First-principles data

Task: estimate the HSE06 result for an Irᵢ center in monoclinic HfO₂ (charge 0, spin 1/2, about C1 symmetry, nucleus: O with 3 Hf at 2.13 to 2.22 Å and 1 Ir at 2.15 Å, 2.15 Å from the atom with the most spin) (remark: this charge is never the stable one).
Answer: integrated p spin density inside the atomic PAW sphere 0.105 electrons

Task: estimate the HSE06 result for the Hᵢ–Zn(Al) complex in AlN (charge +1, spin 1/2, about Cs symmetry, nucleus: N with 3 Al at 1.90 to 1.94 Å and 1 Zn at 2.04 Å, with the most spin).
Answer: integrated p spin density inside the atomic PAW sphere 0.333 electrons

Task: estimate the HSE06 result for the V(Al)–Hf(Al) complex in α-Al₂O₃ (charge +2, spin 2, about C1 symmetry, nucleus: O with 3 Al at 1.88 to 1.97 Å, with the most spin) (remark: the ground state is unsure).
Answer: integrated p spin density inside the atomic PAW sphere 0.666 electrons